Computed values

We ran HSE06 on r2SCAN geometries on a Zn atom (bonded to 4 O; 3.57 Å from the defect) at an O vacancy holding one H (charge +1; as H on metal; the missing O was bonded to 2 Ga and 1 Zn; nearest metals Ga at 1.9 Å, Zn at 2.7 Å, Ga at 3.1 Å, Zn at 3.2 Å and Ga at 3.3 Å) in low-density a-InGaZnO4 (ρ = 5.24 g/cm³) (remark: such values missed their lab check; a learned potential made the glass) and found that its C_Q(⁶⁷Zn) is 23.7 MHz.